formula, system, theory, remark, result
"the aqueous cleavage of the Si-C bond of Si(OH)3-CH2Cl (a cluster model of a low-k film, as made or after a plasma) by F⁻", "3 further explicit waters, etchant at 1 mol/L, associative path", ωB97M-V/SMD//B3LYP-D4, this method missed its lab check, E_el(reactant complex) − E_el(separated reactants) -64.0 kJ/mol; electronic energy ΔE of the first TS (formation of the silicon-fluorine bond) with the isolated reactants as zero -37.6 kJ/mol; electronic energy of the intermediate adduct with respect to the isolated reactants -48.0 kJ/mol; electronic energy of TS2 (Si-C bond cleavage and H transfer) relative to the separated reactants 57.0 kJ/mol; E_el(product complex) − E_el(separated reactants) -136.4 kJ/mol
Si–Si bond cleavage in the silicon cluster model Si(SiH3)F2-SiH3 by HF with HCl in aqueous solution, "associative reaction path, 1 M etchant as a preformed complex, 3 added explicit waters", ωB97M-V/SMD//B3LYP-D4, this method missed its lab check, E_el(reactant complex) − E_el(separated reactants) -42.8 kJ/mol; electronic energy of the first transition structure (Si–F formation accompanied by H transfer) measured from the reactants at infinite separation -26.5 kJ/mol; electronic energy of the intermediate adduct with respect to the isolated reactants -37.5 kJ/mol; electronic energy of the second transition state relative to the separated reactants (Si-Si breaks and H transfer) 36.8 kJ/mol; E_el(product complex) − E_el(separated reactants) -164.6 kJ/mol
HF-facilitated reaction of water with Si(OH)F2-F that breaks the Si–F bond in aqueous solution, "plus 3 explicit H2O, etchant conc. 1 M, proceeding associatively", ωB97M-V/SMD//B3LYP-D4, this method missed its lab check, "E_el(reactant complex) − E_el(separated reactants) -24.8 kJ/mol; electronic energy ΔE of the first TS (formation of the silicon-oxygen bond) with the isolated reactants as zero -33.6 kJ/mol; electronic energy of formation of the first intermediate (adduct) from the isolated reactants -55.1 kJ/mol; ΔE(TS2, H transfer) relative to separated reactants -42.1 kJ/mol; electronic energy of the second reaction intermediate (adduct) measured from the reactants at infinite separation -53.8 kJ/mol; electronic energy of the third transition state relative to the separated reactants (Si-F breaks and 3 H transfers) -9.5 kJ/mol"
wet-chemical oxidation of the Ge-H bond in GeH3-H with an aqueous H2O2 solution, "microsolvated by 3 additional waters, 1 mol/L etchant, concerted oxidation", ωB97M-V/SMD//B3LYP-D4, this method missed its lab check, E_el(reactant complex) − E_el(separated reactants) -13.1 kJ/mol; E_el(product complex) − E_el(separated reactants) -387.9 kJ/mol
"aqueous oxidation of the Ge-Si bond of GeH-Si at a corner of a ten-atom cage cut from silicon and capped with H, as on a (111) face, with Si elsewhere (a cluster model of SiGe) by H2O2", "3 extra explicit H2O, [etchant] = 1 M, multistep oxidation pathway", ωB97M-V/SMD//B3LYP-D4, this method missed its lab check, "E_el(reactant complex) − E_el(separated reactants) -25.2 kJ/mol; electronic energy change from the isolated reactants to the first TS (silicon–oxygen bond formation and 2 hydrogen transfers) 45.0 kJ/mol; electronic energy of the intermediate relative to the separated reactants (with the bond whole) 42.6 kJ/mol; electronic energy of the second transition state relative to the separated reactants (Ge-O forms, Ge-Si breaks, O-O breaks and 2 H transfers) 71.3 kJ/mol; E_el(product complex) − E_el(separated reactants) -431.5 kJ/mol"
the aqueous cleavage of the Si-C bond of Si(CH2SiH3)2F-CH2SiH3 (a cluster model of SiC or SiCO) by water, "3 further explicit waters, in pure water, associative path", ωB97M-V/SMD//B3LYP-D4, this method missed its lab check, "E_el(reactant complex) − E_el(separated reactants) -23.6 kJ/mol; electronic energy ΔE of the first TS (formation of the silicon-oxygen bond) with the isolated reactants as zero 60.9 kJ/mol; electronic energy of formation of the first intermediate (adduct) from the isolated reactants 52.5 kJ/mol; ΔE(TS2, H transfer) relative to separated reactants 62.6 kJ/mol; electronic energy of the second reaction intermediate (adduct) measured from the reactants at infinite separation 58.1 kJ/mol; electronic energy of the third transition state relative to the separated reactants (Si-C breaks and 2 H transfers) 137.6 kJ/mol"
aqueous cleavage of the Si-O bond of Si(OSi(OH)3)2F-OSi(OH)3 (a cluster model of SiO2) by F⁻, "plus 3 explicit H2O, etchant conc. 1 M, proceeding associatively", ωB97M-V/SMD//B3LYP-D4, this method missed its lab check, "E_el(reactant complex) − E_el(separated reactants) -99.5 kJ/mol; electronic energy ΔE of the first TS (formation of the silicon-fluorine bond) with the isolated reactants as zero -76.4 kJ/mol; electronic energy of the intermediate adduct with respect to the isolated reactants -73.5 kJ/mol; TS2 electronic energy (Si-O bond breaks, vs. free reactants) -32.1 kJ/mol; E_el(product complex) − E_el(separated reactants) -75.4 kJ/mol"
cleavage of the Ge-H bond in Ge(GeH3)2(OH)-H (Ge cluster model) by aqueous OH⁻, "plus 3 explicit H2O, etchant conc. 1 M, proceeding associatively", ωB97M-V/SMD//B3LYP-D4, this method missed its lab check, E_el(reactant complex) − E_el(separated reactants) -49.5 kJ/mol; electronic energy of the first transition structure (Ge–O formation accompanied by H transfer) measured from the reactants at infinite separation -18.0 kJ/mol; electronic energy of formation of the first intermediate (adduct) from the isolated reactants -35.6 kJ/mol; electronic energy of the post-cleavage intermediate Int2 (new ligand on the central atom) relative to the separated-reactant asymptote 27.6 kJ/mol; electronic energy of TS3 (H transfer) relative to the separated reactants 36.2 kJ/mol; E_el(product complex) − E_el(separated reactants) -38.2 kJ/mol
the aqueous cleavage of the Si-C bond of Si(OH)3-CH2SiH3 (a cluster model of SiC or SiCO) by OH⁻, "2 further explicit waters, etchant at 1 mol/L, associative path", ωB97M-V/SMD//B3LYP-D4, this method missed its lab check, E_el(reactant complex) − E_el(separated reactants) -81.7 kJ/mol; electronic energy ΔE of the first TS (formation of the silicon-oxygen bond) with the isolated reactants as zero -29.6 kJ/mol; electronic energy of the intermediate adduct with respect to the isolated reactants -57.0 kJ/mol; electronic energy of TS2 (Si-C bond cleavage and H transfer) relative to the separated reactants 17.1 kJ/mol; E_el(product complex) − E_el(separated reactants) -153.9 kJ/mol
HF2⁻-induced splitting of the Si–Si linkage in Si(SiH3)F2-SiH3 (a molecular model of silicon) in water with NH4⁺ present, "associative reaction path, 1 M etchant as a preformed complex, 3 added explicit waters", ωB97M-V/SMD//B3LYP-D4, this method missed its lab check, E_el(reactant complex) − E_el(separated reactants) -37.6 kJ/mol; electronic energy ΔE of the first TS (formation of the silicon-fluorine bond) with the isolated reactants as zero -36.5 kJ/mol; electronic energy of formation of the first intermediate (adduct) from the isolated reactants -54.2 kJ/mol; electronic energy of the post-cleavage intermediate Int2 (new ligand on the central atom) relative to the separated-reactant asymptote 3.3 kJ/mol; electronic energy of the third intermediate relative to the separated reactants (with the bond broken and a new group on the center) -21.0 kJ/mol; electronic energy of the fourth transition state relative to the separated reactants (2 H transfers) -21.1 kJ/mol
"Si–O bond scission in Si(OSiH3)3-OH, a molecular model of SiO2, via acidic hydrolysis with H3O⁺ in water", "plus 3 explicit H2O, etchant conc. 1 M, proceeding associatively", ωB97M-V/SMD//B3LYP-D4, "this method missed its lab check; probably too high, as the hydronium must stay beside the bond", "E_el(reactant complex) − E_el(separated reactants) -34.9 kJ/mol; electronic energy ΔE of the first TS (formation of the silicon-oxygen bond) with the isolated reactants as zero 11.4 kJ/mol; electronic energy of the intermediate adduct with respect to the isolated reactants 3.2 kJ/mol; TS2 electronic energy (Si-O bond breaks, vs. free reactants) 10.7 kJ/mol; E_el(product complex) − E_el(separated reactants) -31.3 kJ/mol"
aqueous cleavage of the Ge-S bond of Ge(OH)3-SGeH3 (a cluster model of sulfur-passivated germanium) by F⁻, "plus 3 explicit H2O, etchant conc. 1 M, proceeding associatively", ωB97M-V/SMD//B3LYP-D4, this method missed its lab check, "E_el(reactant complex) − E_el(separated reactants) -60.7 kJ/mol; electronic energy ΔE of the first TS (formation of the germanium-fluorine bond) with the isolated reactants as zero -42.3 kJ/mol; electronic energy of the intermediate adduct with respect to the isolated reactants -62.8 kJ/mol; TS2 electronic energy (Ge-S bond breaks, vs. free reactants) -29.6 kJ/mol; E_el(product complex) − E_el(separated reactants) -35.5 kJ/mol"
the aqueous cleavage of the Si-Ge bond of SiH2F-GeH3 (a cluster model of SiGe) by HF, "3 further explicit waters, etchant at 1 mol/L, associative path", ωB97M-V/SMD//B3LYP-D4, this method missed its lab check, "E_el(reactant complex) − E_el(separated reactants) -23.0 kJ/mol; electronic energy of the first transition structure (Si–F formation accompanied by H transfer) measured from the reactants at infinite separation -20.2 kJ/mol; electronic energy of formation of the first intermediate (adduct) from the isolated reactants -29.2 kJ/mol; TS2 electronic energy (Si-Ge bond breaks, vs. free reactants) 21.6 kJ/mol; electronic energy of the post-cleavage intermediate Int2 (new ligand on the central atom) relative to the separated-reactant asymptote 14.1 kJ/mol; electronic energy of the third transition state (2 hydrogen transfers) with respect to the isolated reactants 25.1 kJ/mol"
Ge-H bond cleavage in GeH(SiH3)(OH)-H (SiGe cluster model) by aqueous HF2⁻, "plus 3 explicit H2O, etchant conc. 1 M, proceeding associatively", ωB97M-V/SMD//B3LYP-D4, this method missed its lab check, E_el(reactant complex) − E_el(separated reactants) -33.6 kJ/mol; electronic energy change from the isolated reactants to the first TS (germanium–fluorine bond formation and 2 hydrogen transfers) 0.0 kJ/mol; electronic energy of the intermediate adduct with respect to the isolated reactants -20.8 kJ/mol; electronic energy of the second transition state (Ge–H bond breaking with hydrogen transfer) with respect to the isolated reactants 57.1 kJ/mol; E_el(product complex) − E_el(separated reactants) -51.3 kJ/mol
aqueous reaction of the OH⁻ ion with Y(OH)2(H2O)–OSi(OH)3 (a molecular model of yttrium silicate) to cleave the Y–O linkage, "hydrolysis reaction, 3 additional explicit waters, etchant concentration 1 mol/L", ωB97M-V/SMD//B3LYP-D4, "this method missed its lab check; includes the metal's uptake of water; the metal may hold too few waters; forms with a further bridge, which can be much lower, were left out", E_el(reactant complex) − E_el(separated reactants) -143.3 kJ/mol; electronic energy change from isolated reactants to the transition state for yttrium–oxygen bond cleavage -106.7 kJ/mol; E_el(product complex) − E_el(separated reactants) -109.1 kJ/mol
aqueous cleavage of the Ge-Si bond of Ge(OSiH3)2(SiH3)-SiH3 (a cluster model of SiGe under its native oxide) by F⁻, "plus 3 explicit H2O, etchant conc. 1 M, proceeding associatively", ωB97M-V/SMD//B3LYP-D4, this method missed its lab check, E_el(reactant complex) − E_el(separated reactants) -56.7 kJ/mol; electronic energy of formation of the first intermediate (adduct) from the isolated reactants -57.4 kJ/mol; electronic energy of the second transition state relative to the separated reactants (Ge-O forms and Ge-Si breaks) 65.3 kJ/mol; electronic energy of the post-cleavage intermediate Int2 (new ligand on the central atom) relative to the separated-reactant asymptote 56.3 kJ/mol; electronic energy of TS3 (H transfer) relative to the separated reactants 62.0 kJ/mol; E_el(product complex) − E_el(separated reactants) -83.4 kJ/mol
aqueous cleavage of the P-O bond of PO(OH)2-OPO(OH)2 (a cluster model of phosphosilicate glass) by water (helped by H3PO4), "3 additional explicit water molecules, 1 M etchant, direct pathway without adduct formation", ωB97M-V/SMD//B3LYP-D4, this method missed its lab check, "E_el(reactant complex) − E_el(separated reactants) -107.9 kJ/mol; electronic energy of the transition state relative to the separated reactants (P-O forms, P-O breaks and 2 H transfers) 13.4 kJ/mol; E_el(product complex) − E_el(separated reactants) -126.9 kJ/mol"
the aqueous cleavage of the Si-N bond of Si(NH2)2(OH)-NH2 (a cluster model of silicon nitride) by H3PO4, "3 further explicit waters, etchant at 1 mol/L, associative path", ωB97M-V/SMD//B3LYP-D4, this method missed its lab check, "E_el(reactant complex) − E_el(separated reactants) -79.9 kJ/mol; electronic energy of the first transition structure (Si–O formation accompanied by H transfer) measured from the reactants at infinite separation -64.7 kJ/mol; electronic energy of formation of the first intermediate (adduct) from the isolated reactants -164.8 kJ/mol; electronic energy of the second reaction intermediate (adduct) measured from the reactants at infinite separation -164.9 kJ/mol; TS2 electronic energy (Si-N bond breaks, vs. free reactants) -107.6 kJ/mol; E_el(product complex) − E_el(separated reactants) -148.1 kJ/mol"
the aqueous cleavage of the Si-Si bond of Si(SiH3)F2-SiH3 (a cluster model of silicon) by HF with acetic acid, "3 further explicit waters, etchant at 1 mol/L, its parts already together, associative path", ωB97M-V/SMD//B3LYP-D4, this method missed its lab check, E_el(reactant complex) − E_el(separated reactants) -47.8 kJ/mol; electronic energy change from the isolated reactants to the first TS (silicon–fluorine bond formation and 2 hydrogen transfers) -38.4 kJ/mol; electronic energy of formation of the first intermediate (adduct) from the isolated reactants -58.1 kJ/mol; electronic energy of the post-cleavage intermediate Int2 (new ligand on the central atom) relative to the separated-reactant asymptote 8.2 kJ/mol; electronic energy of the third transition state (2 hydrogen transfers) with respect to the isolated reactants 13.9 kJ/mol; E_el(product complex) − E_el(separated reactants) -164.4 kJ/mol
Si-O bond scission in Si(CH3)3-OSiH3 (low-k SiCOH cluster model) by aqueous OH⁻ in the presence of N(CH3)4⁺, "associative reaction path, 1 M etchant as a preformed complex, 3 added explicit waters", ωB97M-V/SMD//B3LYP-D4, this method missed its lab check, "E_el(reactant complex) − E_el(separated reactants) -33.0 kJ/mol; electronic energy ΔE of the first TS (formation of the silicon-oxygen bond) with the isolated reactants as zero 4.0 kJ/mol; electronic energy of the intermediate adduct with respect to the isolated reactants -12.1 kJ/mol; TS2 electronic energy (Si-O bond breaks, vs. free reactants) -0.7 kJ/mol; E_el(product complex) − E_el(separated reactants) -71.3 kJ/mol"
the aqueous cleavage of the Si-N bond of Si(NH2)3-NH2 (a cluster model of silicon nitride) by water (helped by F⁻), "3 further explicit waters, etchant at 1 mol/L, associative path", ωB97M-V/SMD//B3LYP-D4, this method missed its lab check, "E_el(reactant complex) − E_el(separated reactants) -44.9 kJ/mol; electronic energy ΔE of the first TS (formation of the silicon-oxygen bond) with the isolated reactants as zero 24.9 kJ/mol; electronic energy of the intermediate adduct with respect to the isolated reactants -66.4 kJ/mol; TS2 electronic energy (Si-N bond breaks, vs. free reactants) -49.5 kJ/mol; E_el(product complex) − E_el(separated reactants) -84.0 kJ/mol"
the aqueous cleavage of the Ga-O bond of GaF2(H2O)-OGa(OH)2(H2O) (a cluster model of Ga2O3) by H2O2 (keeping its O-O bond), "3 further explicit waters, etchant at 1 mol/L, a path on which the metal first binds the new group", ωB97M-V/SMD//B3LYP-D4, "this method missed its lab check; includes the metal's uptake of water; the metal may hold too few waters; forms with a further bridge, which can be much lower, were left out", "E_el(reactant complex) − E_el(separated reactants) -89.4 kJ/mol; electronic energy ΔE of the first TS (formation of the gallium-oxygen bond) with the isolated reactants as zero -82.8 kJ/mol; electronic energy of the uncleaved intermediate with a new non-water group attached to the metal, relative to the sum of the isolated reactant energies -92.7 kJ/mol; TS2 electronic energy (Ga-O bond breaks, vs. free reactants) -48.4 kJ/mol; E_el(product complex) − E_el(separated reactants) -56.9 kJ/mol"
Si–N bond cleavage by aqueous H2F3⁻ in the silicon nitride cluster model Si(NH2)2(OH)-NHSiH3, "plus 3 explicit H2O, etchant conc. 1 M, proceeding associatively", ωB97M-V/SMD//B3LYP-D4, this method missed its lab check, E_el(reactant complex) − E_el(separated reactants) -78.0 kJ/mol; electronic energy ΔE of the first TS (formation of the silicon-fluorine bond) with the isolated reactants as zero -65.5 kJ/mol; electronic energy of formation of the first intermediate (adduct) from the isolated reactants -126.6 kJ/mol; electronic energy of TS2 (2 H transfers) relative to the separated reactants -99.8 kJ/mol; electronic energy of the second reaction intermediate (adduct) measured from the reactants at infinite separation -147.9 kJ/mol; electronic energy of the third transition state (formation of the Si–F bond) with respect to the isolated reactants -105.6 kJ/mol
"Si–H bond cleavage by water, assisted by aqueous H3PO4, in Si(SiH3)3-H (a cluster model of Si)", "3 additional explicit water molecules, 1 M etchant, direct pathway without adduct formation", ωB97M-V/SMD//B3LYP-D4, this method missed its lab check, "E_el(reactant complex) − E_el(separated reactants) -26.4 kJ/mol; electronic energy of the transition state relative to the separated reactants (Si-O forms, Si-H breaks and 4 H transfers) 93.8 kJ/mol; E_el(product complex) − E_el(separated reactants) -40.3 kJ/mol"
the aqueous cleavage of the Si-Si bond of SiH2(SiH3)-SiH3 (a cluster model of silicon) by water (helped by ethylenediamine), "3 further explicit waters, etchant at 1 mol/L, associative path", ωB97M-V/SMD//B3LYP-D4, this method missed its lab check, "E_el(reactant complex) − E_el(separated reactants) -24.7 kJ/mol; electronic energy of the first transition structure (Si–O formation accompanied by H transfer) measured from the reactants at infinite separation 16.9 kJ/mol; electronic energy of formation of the first intermediate (adduct) from the isolated reactants 0.1 kJ/mol; ΔE_el(TS2, Si–Si cleavage) vs. separated reactants 16.1 kJ/mol; electronic energy of the post-cleavage intermediate Int2 (new ligand on the central atom) relative to the separated-reactant asymptote 8.3 kJ/mol; electronic energy of TS3 (H transfer) relative to the separated reactants 12.3 kJ/mol"
Si-Si bond cleavage in SiH(SiH3)2-SiH3 (a cluster model of silicon) by H2F3⁻ in aqueous solution, "plus 3 explicit H2O, etchant conc. 1 M, proceeding associatively", ωB97M-V/SMD//B3LYP-D4, this method missed its lab check, E_el(reactant complex) − E_el(separated reactants) -21.3 kJ/mol; electronic energy change from the isolated reactants to the first TS (silicon–fluorine bond formation and 3 hydrogen transfers) 26.8 kJ/mol; electronic energy of the intermediate adduct with respect to the isolated reactants 11.9 kJ/mol; electronic energy of the second transition state relative to the separated reactants (Si-Si breaks and 2 H transfers) 61.4 kJ/mol; E_el(product complex) − E_el(separated reactants) -105.4 kJ/mol
"breaking of the Ge-Si bond in a cluster model of SiGe, Ge(SiH3)F2-SiH3, on reaction with F⁻ in the aqueous phase", "plus 3 explicit H2O, etchant conc. 1 M, proceeding associatively", ωB97M-V/SMD//B3LYP-D4, this method missed its lab check, E_el(reactant complex) − E_el(separated reactants) -43.4 kJ/mol; electronic energy ΔE of the first TS (formation of the germanium-fluorine bond) with the isolated reactants as zero -38.8 kJ/mol; electronic energy of formation of the first intermediate (adduct) from the isolated reactants -67.4 kJ/mol; electronic energy of the second transition state (formation of the Ge–O bond) with respect to the isolated reactants -6.4 kJ/mol; electronic energy of the second reaction intermediate (adduct) measured from the reactants at infinite separation -10.6 kJ/mol; electronic energy change from the separated reactants to transition state 3 (Ge-Si bond dissociation) 65.7 kJ/mol
"Si–Ge hydrolysis (cluster: SiH(OH)2-GeH3, model for: SiGe, reagent and solvent: water)", "model with 3 extra explicit waters, reacting associatively in pure water", ωB97M-V/SMD//B3LYP-D4, this method missed its lab check, "E_el(reactant complex) − E_el(separated reactants) -41.4 kJ/mol; electronic energy ΔE of the first TS (formation of the silicon-oxygen bond) with the isolated reactants as zero 2.9 kJ/mol; electronic energy of formation of the first intermediate (adduct) from the isolated reactants 1.7 kJ/mol; TS2 electronic energy (Si-Ge bond breaks, vs. free reactants) 44.1 kJ/mol; electronic energy of the post-cleavage intermediate Int2 (new ligand on the central atom) relative to the separated-reactant asymptote 21.4 kJ/mol; electronic energy of TS3 (H transfer) relative to the separated reactants 24.0 kJ/mol"
H3PO4-mediated Si–N bond cleavage in the Si(NH2)(OH)2-N(SiH3)2 cluster model of SiN_x in water, "plus 3 explicit H2O, etchant conc. 1 M, proceeding associatively", ωB97M-V/SMD//B3LYP-D4, this method missed its lab check, "E_el(reactant complex) − E_el(separated reactants) -84.9 kJ/mol; electronic energy ΔE of the first TS (formation of the silicon-oxygen bond) with the isolated reactants as zero -79.7 kJ/mol; electronic energy of formation of the first intermediate (adduct) from the isolated reactants -108.4 kJ/mol; ΔE(TS2, H transfer) relative to separated reactants -55.1 kJ/mol; electronic energy of the second reaction intermediate (adduct) measured from the reactants at infinite separation -93.0 kJ/mol; electronic energy change from the separated reactants to transition state 3 (Si-N bond dissociation) -77.5 kJ/mol"
aqueous cleavage of the Si-Si bond of Si(OSiH3)(SiH3)2-SiH3 (a cluster model of silicon under its native oxide) by HF, "plus 3 explicit H2O, etchant conc. 1 M, proceeding associatively", ωB97M-V/SMD//B3LYP-D4, this method missed its lab check, E_el(reactant complex) − E_el(separated reactants) -23.7 kJ/mol; electronic energy change from the isolated reactants to the first TS (silicon–fluorine bond formation and 2 hydrogen transfers) 6.0 kJ/mol; electronic energy of the intermediate adduct with respect to the isolated reactants -3.5 kJ/mol; electronic energy of the second transition state relative to the separated reactants (Si-Si breaks and 2 H transfers) 45.5 kJ/mol; E_el(product complex) − E_el(separated reactants) -124.5 kJ/mol
"Si–O hydrolysis (cluster: SiF3-OSi(OH)2F, model for: SiO2, reagent and solvent: water)", "model with 3 extra explicit waters, reacting associatively in pure water", ωB97M-V/SMD//B3LYP-D4, this method missed its lab check, "E_el(reactant complex) − E_el(separated reactants) -49.9 kJ/mol; electronic energy ΔE of the first TS (formation of the silicon-oxygen bond) with the isolated reactants as zero -49.5 kJ/mol; electronic energy of formation of the first intermediate (adduct) from the isolated reactants -65.9 kJ/mol; ΔE(TS2, H transfer) relative to separated reactants -49.9 kJ/mol; electronic energy of the second reaction intermediate (adduct) measured from the reactants at infinite separation -67.9 kJ/mol; electronic energy of TS3 (H transfer) relative to the separated reactants -36.6 kJ/mol"
the aqueous cleavage of the Si-N bond of SiH(OH)2-NHSiH3 (a cluster model of silicon nitride) by HF2⁻, "3 further explicit waters, etchant at 1 mol/L, associative path", ωB97M-V/SMD//B3LYP-D4, this method missed its lab check, E_el(reactant complex) − E_el(separated reactants) -54.8 kJ/mol; electronic energy ΔE of the first TS (formation of the silicon-fluorine bond) with the isolated reactants as zero -25.4 kJ/mol; electronic energy of formation of the first intermediate (adduct) from the isolated reactants -42.1 kJ/mol; electronic energy of TS2 (2 H transfers) relative to the separated reactants -19.3 kJ/mol; electronic energy of the second reaction intermediate (adduct) measured from the reactants at infinite separation -81.8 kJ/mol; electronic energy change from the separated reactants to transition state 3 (Si-N bond dissociation) -69.6 kJ/mol